Simulation summary

crystal; symmetry; system; method; substitution energy E_sub [eV]
Mo₂Zn₃O₉; P2₁/m; Te at the Mo position (site 2 of 2), site fraction 1/4; DFT (PBEsol); 5.05
SiC (carborundum); P3m1; Ge at the C position (site 1 of 5), site fraction 1/35; r2SCAN+rVV10; 4.57